Calculated properties

orthorhombic La5RhGe2 (No. 55); DFT-r2SCAN; ωp 1.64 eV; root-mean-square Fermi velocity 2.14 ×10⁵ m/s; bulk resistivity × electron mean free path 43.4 ×10⁻¹⁶ Ω m²; lowest free-carrier plasma energy 1.09 eV; maximum plasma energy ħω_p 2.32 eV; resistivity × MFP along the best axis 23.6 ×10⁻¹⁶ Ω m²